Computed values

Q: What does HISS give for the hydrogen–gallium complex (H$_{\mathrm{i}}$–Ga$_{\mathrm{Si}}$) in quartz (SiO$_{2}$) (space group No. 154) (spin-polarized, total moment 0 μB at charge state 0 and 1 μB at charge state -1) (remark: it has rearranged away from the named sites; one charge is never the lowest (negative U))?
A: The ΔQ (0/-1) is 8.99 amu^½ Å and the maximum ionic displacement between the 0 and -1 charge states is 0.88 Å.

Task: estimate the HISS result for a native oxygen interstitial (O$_{\mathrm{i}}$) in alpha-Al$_{2}$O$_{3}$ (space group No. 167) (spin-polarized, total moment 0 μB at charge state 0 and 1 μB at charge state -1) (remark: one charge is never the lowest (negative U)).
Answer: ΔQ (0/-1) 2.87 amu^½ Å and maximum ionic displacement between the 0 and -1 charge states 0.32 Å